Computed values

When intermetallic HfTi5Mn4 (P4/mmm, No. 123) is calculated with DFT (r2SCAN), the volume is 14.9 Å³ per atom.

When K2(O2)Cl2 (P-3m1, No. 164) is calculated with r²SCAN+rVV10, the volume is 26.0 Å³ per atom.

When intermetallic YPt4Ga2 (P4_2/mnm, No. 136) is calculated with DFT (r2SCAN), the volume is 17.1 Å³ per atom.

When the calcium hafnium selenide Ca2HfSe4 (Pbam, No. 55) is calculated with r²SCAN+rVV10, the volume is 25.5 Å³ per atom.

We ran r²SCAN+U on LiNiPt2O6 (C2/m) and found that its volume is 11.5 Å³ per atom.

We ran DFT (r2SCAN) on KAlP2S7 (C2) and found that its volume is 24.1 Å³ per atom.

When the radium technetium oxide RaTcO3 (P6_3/mmc, No. 194) is calculated with DFT (r2SCAN), the volume is 14.5 Å³ per atom.

When C17H12BrFN2O2 (P-1, No. 2) is calculated with r²SCAN+rVV10, the volume is 10.4 Å³ per atom.